We ran DFT (r2SCAN) on YPt4In4 (#194) and found that its shortest Pt–In distance is 2.73 angstrom and its shortest Y–Pt distance is 2.99 angstrom. When CaY3Bi4 (P2/c) is calculated with r²SCAN+rVV10, the Ca-site Vzz is 0.02 ×10²¹ V/m². When CsBa2PaS5 (#71) is calculated with r²SCAN+rVV10, the electron density-of-states effective mass is 9.1 mₑ, the conduction band effective density of states Nc at 300 K is 6.9e+20 cm^-3, the energy offset of the second conduction band from the first is 0.01 eV, the effective mass (holes) is 1.7 mₑ, the m*_DOS,h is 4.4 mₑ and the hole effective density of states (Nv) at 300 K is 2.3e+20 cm^-3. We ran r²SCAN+U+rVV10 shifted to the HSE06 gap on MnInBrCl2 (#11) and found that its refractive index for 589 nm light polarised at an angle of 20° to the a-axis is 2.06, its 589 nm refractive index for polarization 38° off the c-axis is 2.08 and its RI at 589 nm (along b) is 2.15. We ran DFT (r2SCAN) on Ba2YbCu3O7 (#47) and found that its largest on-site spin moment (sphere-integrated) is 0.88 μ_B. When Ta3Au2 (#139) is calculated with DFT (r2SCAN), the Ta 5d orbital occupancy per atom is 4.0, the normalized first moment of the occupied Ta 5d projected density of states about EF is -2.20 eV, the Au 5d orbital occupancy per atom is 9.5 and the normalized first moment of the occupied Au 5d projected density of states about EF is -5.40 eV. We ran r²SCAN+U on CrV2O5 (Cc) and found that its shear modulus G is 98.3 GPa, its Young's modulus is 256 GPa, its ν is 0.30, its density is 4.78 g/cm3, its hydrostatic bulk modulus is 214 GPa and its universal anisotropy index A^U is 0.27. When Rh3Tl2S2 (#166) is calculated with DFT (r2SCAN), the shear modulus G is 44.4 GPa, the Young's modulus is 115 GPa, the ν is 0.30, the density is 9.87 g/cm3, the hydrostatic bulk modulus is 92.6 GPa and the universal anisotropy index A^U is 0.26. When CeBiBr6 (C2/m) is calculated with r²SCAN+rVV10, the magnetic moment per atom is 0.00 μB per atom. When LaVSi (P4/nmm) is calculated with DFT (r2SCAN), the bulk modulus K is 54 GPa. We ran r²SCAN+U shifted to the HSE06 gap on Na3Y3MoO8 (#12) and found that its refractive index for 589 nm light polarised at an angle of 11° to the a-axis is 1.84, its 589 nm refractive index for polarization 46° off the c-axis is 1.99 and its RI at 589 nm (along b) is 2.03. When La12Mn3Al4Se28 (P1) is calculated with r²SCAN+rVV10, the hole effective mass at 12° from [110] is 2.1 mₑ, the hole effective mass at 14° from [1−10] is 3.8 mₑ and the mh* (15° from c*) is 7.3 mₑ.